DFT results

AcIrCoO6 (space group P312), neutral Ac_i, periodic cell with 27 atoms; DFT (PBEsol) (remark: doubtful: the average over energy may be far from the value at the Fermi level itself, and can even change the other way); density of states N(E) averaged over approximately E_F ± 0.4 eV: 0.540 states/eV per atom
MgAg6Al (space group P-6m2), neutral N_i, periodic cell with 24 atoms; vdW-DF2; density of states N(E) averaged over approximately E_F ± 0.4 eV: 0.283 states/eV per atom
RuGa2Al6 (space group P31m), neutral Ru_Al (13-fold site), periodic cell with 27 atoms; HSE06 hybrid DFT; density of states N(E) averaged over approximately E_F ± 0.4 eV: 0.270 states/eV per atom
CaAg2GaS4 (space group I-42m); r2SCAN+D3(BJ); density of states N(E) averaged over approximately E_F ± 0.4 eV: 0.232 states/eV per atom